Computed values

compound, system, method, remark, "orders of magnitude in uptake-rate ratio, oxidized Mo over Si3N4, at 150 °C", "orders of magnitude in uptake-rate ratio, oxidized Mo over Si3N4, at 350 °C"
amorphous MoO3 with 4.1 OH per nm² (a model of molybdenum's native oxide) versus amorphous Si3N4 with 4.3 NH2 and 4.3 NH per nm², "initial uptake of tris(acetylacetonato)ruthenium with no inhibitor, gas-phase precursor at a pressure of 10 Pa", transition-state theory on HSE06-D3(BJ)//r2SCAN+rVV10 (no better than guessing on published processes), "r2SCAN+rVV10 missed its lab check on sticking probabilities; first steps on ideal surfaces, not a film's selectivity; one patch of a glass that a learned potential made; the slab has a lower form; this approach missed its lab check on selectivity; uptake on oxidised Mo is rough", 12.9, 5.3